Computed values

At the r²SCAN level, interstitial H in amorphous In2O3 (in cells of 150 atoms) (150-atom sample no. 1) (remark: a learned potential made the glass; not checked against measurements) shows an average site energy over all O sites, referenced to the lowest-energy configuration found, q = +1 of 0.72 eV and a site-to-site energy standard deviation over all O sites, charge +1 of 0.36 eV.